* Pb3Se2Te (C2/m, monoclinic), biaxially strained by -1% in the (001) plane: PET-OMat-S (machine-learned potential) strain energy per atom 1.305 meV per atom, average in-plane stress (σxx + σyy)/2 (tensile > 0) -0.656 GPa
* Sr2HfSnO6 (I4/m, tetragonal), -1% axial strain in the [110] direction: LDA strain energy per atom 1.083 meV per atom, uniaxial stress σ (positive in tension) -2.707 GPa
* W3MoO12 (P4/mmm, tetragonal), [100]–[001] shear strain: +1.12%: PET-MAD-S 1.6 (machine-learned potential) strain energy per atom 0.340 meV per atom, shear stress 0.706 GPa
* KLi3GeO4 (P-1, triclinic), biaxially strained by -1.5% in the (001) plane: r2SCAN (remark: doubtful: it includes the strain energy of another functional's geometry) strain energy per atom 4.127 meV per atom